Compound & System & Method & Remark & Result \\
\hline
OH-terminated amorphous Al2O3 (7.2 OH nm⁻²) & Ti atom (in Cl3Ti; bonded to 3 Cl, and to O of the surface) of the adsorbed product of the step O-H* + TiCl4 → O-TiCl3* + HCl, adsorbate coverage of 0.90 per nm² & r2SCAN on r2SCAN+rVV10 geometries & one small patch, and a learned potential made the glass; the surface is metastable, as it has a lower form; the product may have lower forms & Q_Bader of Ti (ground state) 2.07 e \\
Si-I & Ni interstitial defect paired with a substitutional Al atom, N↑ − N↓ equivalent to 1 μB at q = 0 and 0 μB at q = -1 & HISS & such values missed their lab check & classical (Franck-Condon) emission energy for radiative electron capture at charge 0 0.30 eV; vertical absorption energy for exciting an electron from the defect at charge -1 to the conduction band 0.56 eV; Eem^vert (h⁺ capture, initial q = -1) 0.86 eV; vertical optical transition energy for hole ionization at q = 0 1.13 eV \\
amorphous In-Ga-Zn oxide (In:Ga:Zn = 1:2:1) & Ga atom (bonded to 5 O at 1.83 to 2.26 Å), defect-free, quenched sample 6 & r²SCAN & such values missed their lab check; a learned potential made the glass & C_Q (e²qQ/h) of ⁷¹Ga -17.6 MHz; asymmetry parameter of the nuclear quadrupole interaction 0.54 \\
amorphous In-Zn-O with In:Zn = 2:1 & Zn atom (bonded to 4 O; to 5 O without the defect; 2.41 Å from the defect) at an O vacancy (charge +2; the missing O was bonded to 3 In and 1 Zn; nearest metals In at 2.0 Å, Zn at 2.4 Å, In at 2.5 Å, In at 2.6 Å and Zn at 3.2 Å) & LAK on r2SCAN geometries & such values missed their lab check; a learned potential made the glass & C_Q(⁶⁷Zn) -21.4 MHz \\
the aqueous cleavage of the Si-Si bond of SiF3-Si(SiH3)(GeH3)2 (a cluster model of SiGe) by F⁻ & 3 further explicit waters, etchant at 1 mol/L, associative path & B3LYP-D4/C-PCM & this method missed its lab check & ΔG at 25 °C from the lower to the upper of the two points defining the ωB97M-V barrier 68.9 kJ mol⁻¹ \\
hydrolytic cleavage of the aluminum–phosphorus bond of the AlP model compound Al(OH)2(H2O)-PH2 by H3O⁺ in aqueous acid & 3 additional explicit water molecules, 1 M etchant, hydrolysis & DLPNO-CCSD(T)/CBS//B3LYP-D4 plus ωB97M-V/SMD solvation & this method missed its lab check; the change with temperature is unreliable; the metal has fewer neighbors than in many solids, so may react far more easily than its film; the metal may hold too few waters; ωB97M-V's barriers on metals are below measured ones & per-bond log10 TST rate (rate in s⁻¹) for 1 M etchant at T = 80 °C 5.8; per-bond log10 TST rate (rate in s⁻¹) for 1 M etchant at T = 160 °C 5.1 \\
non-crystalline SiOₓ of composition x = 1.5 (Si44O66 cell) & one N2 molecule & transition-state theory on rev-vdW-DF2 on r2SCAN+rVV10 geometries & not checked against measurements; the glass is a bond-switching model; uncertain by an order of magnitude or more; a real film may be far more permeable; in some cells the top is approximate, as no saddle converged & log10 permeability in mol/(m s Pa) at 25 °C (dilute-gas limit, median of 5 cells) -33.5; log10 permeability in mol/(m s Pa) at 200 °C (dilute-gas limit, median of 5 cells) -26.8; log10 permeability in mol/(m s Pa) at 400 °C (dilute-gas limit, median of 5 cells) -23.4; log10 permeability in mol/(m s Pa) at 900 °C (dilute-gas limit, median of 5 cells) -19.8 \\
layered hexagonal (held flat) GaN with Ca on 25% of the cation sites and Ge on 25% of the cation sites & stress-free, one quasi-random Ga24Ca12Ge12N48 cell & r2SCAN+rVV10 & not checked against measurements & a-axis lattice constant 3.488 angstrom; lattice constant c 4.662 angstrom \\